Simulation summary

Task: estimate the r2SCAN on r2SCAN+rVV10 geometries result for a W atom (in Cl3W; bonded to 3 Cl, and to 3 O of the surface) of the adsorbed product of the step O-H* + O-WCl4* → (O)2WCl3* + HCl (earlier: WCl5 binds at O-H and loses Cl as HCl) on surface-hydroxylated (0001) α-Al2O3 (areal density of bridging OH = 15.3 nm⁻²) (θ = 0.73 nm⁻²) (remark: the product may have lower forms).
Answer: Bader charge of W (ground state) 2.54 e and local spin moment of W (ground state) 0.82 μB

Q: What does r2SCAN on r2SCAN+rVV10 geometries give for a surface W atom (bonded to 10 W, and to Cl and Al of the adsorbate; 0.1 Å above the adsorbate-free surface's top heavy atom; one of 2 alike) beside intact adsorbed AlCl3 on bare W(110) surface (θ = 0.88 nm⁻²) (remark: at best metastable, as a reacted form is lower)?
A: The Bader charge of W (ground state) is 0.14 e and the Bader charge of W (with the core hole, counting its charge) is -0.45 e.

Q: What does r2SCAN on r2SCAN+rVV10 geometries give for a W atom (in F5W; bonded to 5 F, and to O of the surface) of the adsorbed product of the step O-H* + WF6 → O-WF5* + HF on Ge(100)-(2×1), with one OH and one H on each dimer, and every OH on the same side of the row (coverage 0.78 per nm²) (remark: the product may have lower forms)?
A: The Bader charge of W (ground state) is 3.32 e.

Q: What does r2SCAN meta-GGA give for cleavage fracture on a (001) plane decorated with W_Mo substitutional defects in MoSi2 [I4/mmm, no. 139] (C11b structure, 2.44 W per nm² or 1 per 4 primitive cells of the plane, neutral cell, cut between atomic planes 1.33 Å apart, with Si outermost on both sides, with W in the crystal before cleaving)?
A: The Bader charge of W is 0.01 e, the shortest W-Si distance is 2.606 Å and the expansion normal to the sheet is -0.01 Å.

Q: What does r2SCAN on r2SCAN+rVV10 geometries give for a W atom (in C8H19N2OW; bonded to 2 N and O, and to 2 O of the surface) of the adsorbed product of the step O-W(NtBu)2(NMe2)* + H2O → O-W(NtBu)2(OH)* + HNMe2 (earlier: W(NtBu)2(NMe2)2 binds at O-H and loses NMe2 as HNMe2) on hydroxylated monoclinic HfO2(-111) surface (2.3 terminal OH/nm², 2.3 bridging OH/nm²) (θ = 0.76 nm⁻²) (remark: the product may have lower forms)?
A: The Bader charge of W (ground state) is 2.62 e, the Bader charge of W (with the core hole, counting its charge) is 2.38 e and the adsorbate's gain of Bader electrons with the core hole (which overstates the charge transfer) is 0.41.

Task: estimate the r2SCAN meta-GGA result for a W atom occupying an Al lattice site in Al3Ni2 [P-3m1, no. 164] (most stable of the symmetry-inequivalent sites).
Answer: Bader charge of W 0.27 e, magnetic moment of W 0 μB, relaxation volume 3.1 Å³, shortest W-Ni distance 2.41 Å and shortest W-Al distance 2.78 Å